Calculated properties

HSE06 hybrid DFT gives the Ru5Nb2Ti3(101) surface in P4/mmm (thickness t = 9.0 Å) (remark: doubtful: it includes the strain energy of another functional's geometry) a surface energy of 2.97 J/m².
SevenNet-l3i5 (machine-learned potential) predicts that the Co6Ru(10-11) surface in R-3 (thickness t = 12.4 Å) has a surface energy of 2.92 J/m².